Simulation summary

RbMgZnBr$_{5}$ (rubidium magnesium zinc bromide) (C2/c)
functional: r2SCAN+rVV10 shifted to the HSE06 gap
index of refraction at 589 nm along a principal axis tilted 9° from a: 1.81
n (E ∥ b, λ = 589 nm): 1.83
index of refraction at 589 nm almost perpendicular to the ab-plane: 1.85

SrPdO$_{3}$ (strontium palladium oxide) (R$\bar{3}$c)
functional: r2SCAN shifted to the HSE06 gap
refractive index for 589 nm light polarised normal to the c axis: 5.54
real part of the refractive index for E ∥ c at 589 nm: 5.17

Dy$_{2}$HgO$_{4}$ (dysprosium mercury oxide) (C2/m)
functional: r2SCAN shifted to the HSE06 gap
n (E ∥ b, λ = 589 nm): 2.05
index of refraction at 589 nm along a principal axis tilted 55° from a: 2.08
index of refraction at 589 nm for light polarized 23° from the c-axis: 2.21

TlMnZrF$_{7}$ (thallium manganese zirconium fluoride) (Cmcm)
functional: r2SCAN+U shifted to the HSE06 gap
refractive index n along [100] at λ = 589 nm: 1.64
n (E ∥ b, λ = 589 nm): 1.64
real part of the refractive index for E ∥ c at 589 nm: 1.63

Ba$_{2}$PF (P3m1)
functional: r2SCAN+rVV10 shifted to the HSE06 gap
refractive index for 589 nm light polarised normal to the c axis: 3.07
real part of the refractive index for E ∥ c at 589 nm: 2.92

CrHCl$_{4}$ (C2/c)
functional: r2SCAN+U+rVV10 shifted to the HSE06 gap
n (E ∥ b, λ = 589 nm): 1.82
index of refraction at 589 nm for light polarized 33° from the c-axis: 1.86
index of refraction at 589 nm along a principal axis tilted 37° from a: 1.96

La$_{3}$MgAlSe$_{7}$ (lanthanum magnesium aluminum selenide) (P6$_{3}$)
functional: r2SCAN+rVV10 shifted to the HSE06 gap
refractive index for 589 nm light polarised normal to the c axis: 2.80
real part of the refractive index for E ∥ c at 589 nm: 2.77

CuTi$_{2}$O$_{10}$P$_{2}$ (P2$_{1}$/c)
functional: r2SCAN shifted to the HSE06 gap
n (E ∥ b, λ = 589 nm): 1.82
index of refraction at 589 nm along a principal axis tilted 12° from a: 1.82
index of refraction at 589 nm for light polarized 17° from the c-axis: 1.98

HfTeSe4 (P2/m)
functional: r2SCAN+rVV10 shifted to the HSE06 gap
589 nm index of refraction with vibration direction approximately normal to (100): 3.77
index of refraction at 589 nm for light polarized 4° from the c-axis: 5.26
n (E ∥ b, λ = 589 nm): 5.80

strontium bismuth tantalate (Cmc2$_{1}$)
functional: r2SCAN+rVV10 shifted to the HSE06 gap
refractive index n along [100] at λ = 589 nm: 2.15
n (E ∥ b, λ = 589 nm): 2.11
real part of the refractive index for E ∥ c at 589 nm: 2.14
experiment: SrBi2Ta2O9 (Cmc21): refractive index 2.25 (film, at 1064 nm)

TlAlBr4 (P2/c)
functional: r2SCAN+rVV10 shifted to the HSE06 gap
index of refraction at 589 nm for light polarized 30° from the c-axis: 1.91
n (E ∥ b, λ = 589 nm): 1.94
index of refraction at 589 nm along a principal axis tilted 14° from a: 1.95

YSrBO$_{4}$ (P2$_{1}$/m)
functional: r2SCAN shifted to the HSE06 gap
n (E ∥ b, λ = 589 nm): 1.82
index of refraction at 589 nm along a principal axis tilted 47° from a: 1.84
index of refraction at 589 nm for light polarized 29° from the c-axis: 1.86

ordered Cd$_{0.5}$Zn$_{0.5}$Te$_{0.5}$Se$_{0.5}$ (Cc)
functional: r2SCAN+rVV10 shifted to the HSE06 gap
index of refraction at 589 nm almost perpendicular to the ab-plane: 2.90
n (E ∥ b, λ = 589 nm): 2.94
index of refraction at 589 nm along a principal axis tilted 8° from a: 2.94

OsBrCl$_{6}$ (C2/c)
functional: r2SCAN+rVV10 shifted to the HSE06 gap
n (E ∥ b, λ = 589 nm): 2.44
index of refraction at 589 nm for light polarized 36° from the c-axis: 2.69
index of refraction at 589 nm along a principal axis tilted 46° from a: 3.55

KPuO$_{5}$C (P6$_{3}$/mmc)
functional: r2SCAN shifted to the HSE06 gap
refractive index for 589 nm light polarised normal to the c axis: 1.66
real part of the refractive index for E ∥ c at 589 nm: 1.85

BaSrMgBi$_{2}$ intermetallic (Cmc2$_{1}$)
functional: r2SCAN shifted to the HSE06 gap with spin–orbit coupling
refractive index n along [100] at λ = 589 nm: 3.97
n (E ∥ b, λ = 589 nm): 3.77
real part of the refractive index for E ∥ c at 589 nm: 4.05

Na$_{5}$YW$_{4}$O$_{16}$ (sodium yttrium tungsten oxide) (I4$_{1}$/a)
functional: r2SCAN shifted to the HSE06 gap
refractive index for 589 nm light polarised normal to the c axis: 1.86
real part of the refractive index for E ∥ c at 589 nm: 1.87

AcAgS$_{2}$ (actinium silver sulfide) (P$\bar{4}$2$_{1}$m)
functional: r2SCAN+rVV10 shifted to the HSE06 gap
refractive index for 589 nm light polarised normal to the c axis: 2.61
real part of the refractive index for E ∥ c at 589 nm: 2.47

monoclinic Cs3Ba2US6 (C2/m, #12)
functional: r2SCAN+rVV10 shifted to the HSE06 gap
refractive index along c* at a wavelength of 589 nm: 2.10
n (E ∥ b, λ = 589 nm): 2.15
refractive index n along [100] at λ = 589 nm: 2.15

C$_{32}$H$_{20}$Co$_{2}$N$_{2}$O$_{8}$ (C2/m)
functional: r2SCAN+rVV10 shifted to the HSE06 gap
n (E ∥ b, λ = 589 nm): 1.73
index of refraction at 589 nm along a principal axis tilted 17° from a: 1.92
index of refraction at 589 nm for light polarized 39° from the c-axis: 2.19

C$_{26}$H$_{28}$Cl$_{2}$N$_{4}$O$_{2}$RuS$_{2}$ (C2)
functional: r2SCAN+rVV10 shifted to the HSE06 gap
index of refraction at 589 nm for light polarized 30° from the c-axis: 1.76
n (E ∥ b, λ = 589 nm): 2.04
index of refraction at 589 nm along a principal axis tilted 26° from a: 2.35

alpha-BiB3O6 (C2)
functional: r2SCAN shifted to the HSE06 gap
n (E ∥ b, λ = 589 nm): 1.79
index of refraction at 589 nm along a principal axis tilted 51° from a: 1.80
index of refraction at 589 nm for light polarized 36° from the c-axis: 1.91
experiment: refractive index 1.9518 (at 589 nm, greatest principal value)

KH$_{2}$At (P2$_{1}$/m)
functional: r2SCAN+rVV10 shifted to the HSE06 gap
index of refraction at 589 nm almost perpendicular to the ab-plane: 1.71
index of refraction at 589 nm along a principal axis tilted 9° from a: 1.75
n (E ∥ b, λ = 589 nm): 1.76

LiCdBO3 (P-6)
functional: r2SCAN shifted to the HSE06 gap
refractive index for 589 nm light polarised normal to the c axis: 1.78
real part of the refractive index for E ∥ c at 589 nm: 1.72

zirconium molybdate (P$\bar{3}$1c)
functional: r2SCAN+rVV10 shifted to the HSE06 gap
refractive index for 589 nm light polarised normal to the c axis: 2.09
real part of the refractive index for E ∥ c at 589 nm: 2.14

C$_{15}$H$_{17}$N$_{3}$O$_{4}$ (P$\bar{1}$)
functional: r2SCAN+rVV10 shifted to the HSE06 gap
index of refraction at 589 nm for light polarized 46° from the c-axis: 1.50
refractive index for 589 nm light polarised at an angle of 20° to the b-axis: 1.85
index of refraction at 589 nm along a principal axis tilted 42° from a: 2.09

PbCd$_{2}$O$_{4}$ (lead cadmium oxide) (Pbam)
functional: r2SCAN shifted to the HSE06 gap
refractive index n along [100] at λ = 589 nm: 2.50
n (E ∥ b, λ = 589 nm): 2.62
real part of the refractive index for E ∥ c at 589 nm: 2.62

Al$_{2}$SnSe$_{4}$ (aluminum tin selenide) (Cccm)
functional: r2SCAN+rVV10 shifted to the HSE06 gap
refractive index n along [100] at λ = 589 nm: 3.05
n (E ∥ b, λ = 589 nm): 3.35
real part of the refractive index for E ∥ c at 589 nm: 3.22

Sr$_{2}$KAtO$_{6}$ (R$\bar{3}$)
functional: r2SCAN shifted to the HSE06 gap
refractive index for 589 nm light polarised normal to the c axis: 1.87
real part of the refractive index for E ∥ c at 589 nm: 1.89

ordered Zr$_{0.75}$Ti$_{0.25}$S$_{2}$ (R$\bar{3}$m)
functional: r2SCAN+rVV10 shifted to the HSE06 gap
refractive index for 589 nm light polarised normal to the c axis: 4.16
real part of the refractive index for E ∥ c at 589 nm: 3.11

CoCl$_{2}$·6H$_{2}$O (C2/m)
functional: r2SCAN+U+rVV10 shifted to the HSE06 gap
index of refraction at 589 nm almost perpendicular to the ab-plane: 1.57
n (E ∥ b, λ = 589 nm): 1.58
index of refraction at 589 nm along a principal axis tilted 9° from a: 1.63
experiment: refractive index 1.576 (albrittonite, at 589 nm, greatest principal value)

BaV8O16 (P-1)
functional: r2SCAN+U shifted to the HSE06 gap
index of refraction at 589 nm for light polarized 37° from the c-axis: 2.03
index of refraction at 589 nm along a principal axis tilted 31° from a: 2.22
refractive index for 589 nm light polarised at an angle of 30° to the b-axis: 2.40